Simulation summary

one oxygen atom on suspended graphene containing a single carbon vacancy by RPBE-D3(0) on r2SCAN+rVV10 geometries (remark: r2SCAN+rVV10 missed the one such barrier measured; the top is no saddle, but the path's highest minimum; partly strain, at r2SCAN+rVV10's lattice constant) → E(TS) − E(sheet) − E(free atom) for passage through the sheet -7.23 eV, energy relative to ½ O2 (at the transition state for passing through) -4.35 eV, energy relative to an adatom on the pristine sheet (at the transition state for passing through) -5.41 eV
AlN(10-10), outermost Al atoms each bonded to one NH2, outermost N atoms each bonded to one H, reaction N-AlEt2* + NH3 → N-AlEt(NH2)* + C2H6 (co-reactant's ligand exchange; following N-H* + AlEt3 → N-AlEt2* + C2H6; the grafted Al is bonded to one N and one NH2 of the surface), cell cross-section 0.93 nm² parallel to the surface by ωB97M-V//r2SCAN+rVV10 (remark: r2SCAN+rVV10 missed its lab check on barriers; a higher saddle may lie on the way) → Ea (relative to the adsorbed state) 1.60 eV, ΔE‡ measured from the infinitely separated reactants 1.18 eV, activation energy of the reverse reaction starting from the adsorbed products 2.11 eV
cubic BAs, C_i, charge state +1, 1 unpaired electron, free-carrier scattering neglected, defect concentration 1 × 10²⁰ cm⁻³ by PBEsol (partly with r2SCAN force constants) + T-matrix and Boltzmann transport (remark: the same calculation in r2SCAN missed its lab check on dopants that give free carriers; leaves out scattering by the defect's spin or reorientation; from a small supercell, whose images affect the defect strongly) → lattice thermal conductivity (T = 300 K, boundary mean free path Λb = 20 nm) 18.4 W/(m·K), lattice thermal conductivity (T = 300 K, boundary mean free path Λb = 100 nm) 48.3 W/(m·K), lattice thermal conductivity (T = 300 K, boundary mean free path Λb = 1000 nm) 89.6 W/(m·K)
4-layer stack of BN in Ab Ca Ab Ba stacking, stacking listed bottom to top, anions in uppercase by HSE06-D3(BJ) on r2SCAN+rVV10 geometries (remark: not checked against measurements) → electrostatic potential jump from the vacuum below to the vacuum above 3.9 mV, OOP 2D polarization (positive when pointing up) 0.035 pC/m